According to r²SCAN, a (11-20) slab of TiTaZnC (R3m, no. 160) (slab thickness = 7.7 Å) has a work function Φ of 3.2 eV.
According to PBEsol, ordered PbS0.25Se0.75 (P21/m, no. 11) (remark: without LO-TO splitting) has a maximum zone-center phonon frequency (no LO-TO splitting) of 181 1/cm.
According to r²SCAN+D4, a (100) slab of Cd2ZnTe3 (C2, no. 5) (slab thickness = 6.7 Å) has a calculated minimum direct band gap of 1.982 eV.
According to optB88-vdW, the point defect Co(Pt) (4-fold site) in Pt2Si (diplatinum silicide) (P31m, no. 157) (1/18 substitution) has an electronic DOS in a window of about ±0.4 eV centered on the Fermi energy of 0.317 states/eV per atom.
At the r²SCAN level, the point defect In(Sn) in Ag6SnSb (P4/mmm, no. 123) (1/4 substitution) shows an electronic DOS in a window of about ±0.4 eV centered on the Fermi energy of 0.279 states/eV per atom.
At the r²SCAN level, the point defect V(P)[0] (site 1 of 4) in ordered In0.2Al0.8P0.8Sb0.2 (R3m, no. 160) (40-atom simulation cell) (remark: doubtful) shows a net spin magnetic moment per cell of 0.333 Bohr magnetons and a largest on-site spin moment of 0.028 Bohr magnetons.
At the optPBE-vdW level, Co substituting for Fe (site 2 of 2) in 6H-BaFeO3 (P63/mmc) (1 in 6) shows an electronic DOS in a window of about ±0.4 eV centered on the Fermi energy of 0.313 states/eV per atom, a spin polarization around the Fermi energy of -41.57 %, a net spin magnetic moment per cell of 18.98 Bohr magnetons and a largest on-site spin moment of 3.537 Bohr magnetons.
At the r²SCAN level, Ni substituting for Pt in YPt2Ge (P63/mmc) (1 in 16) shows an a-axis lattice constant of 4.328 Å, a lattice constant c of 9.113 Å, a ⟨d_NN⟩ (dopant site, 11-fold coordination) of 2.813 Å and a relative change in volume per atom of -0.729 %.
According to optB86b-vdW, Rh2Sn (Pnma, no. 62) has an electronic DOS in a window of about ±0.4 eV centered on the Fermi energy of 0.741 states/eV per atom.
At the r²SCAN level, La3Cu4Al4 (I-42m, no. 121) shows an electronic DOS in a window of about ±0.4 eV centered on the Fermi energy of 0.532 states/eV per atom.
At the rVV10 level, a sheet of GeSeTe (Pmm2, no. 25) (3-layer-thick film) (remark: doubtful) shows a work function Φ of 4.8 eV.
At the r²SCAN level, a (11-20) slab of CoPtNiSi3 (R3m, no. 160) (slab thickness = 7.4 Å) (remark: doubtful: the cells may differ in a second way, such as a distortion that only some of them made, so their differences needn't come from the stated change) shows a work function Φ of 4.9 eV.